Calculated properties

We ran r2SCAN meta-GGA on an In atom (bonded to 6 O; 3.11 Å from the defect) at an O vacancy holding two H (charge +2; as one H on metal and a hydroxyl; the missing O was bonded to 3 In and 1 Zn; nearest metals In at 2.1 Å, In at 2.2 Å, Zn at 2.7 Å, In at 2.7 Å and Zn at 2.9 Å) in amorphous In-Ga-Zn-O (In:Ga:Zn = 3:1:1) (remark: such values missed their lab check, which had only other elements; a learned potential made the glass) and found that its ¹¹⁵In nuclear quadrupole coupling constant (C_Q) is -140 MHz and its asymmetry parameter η of the electric field gradient tensor is 0.89.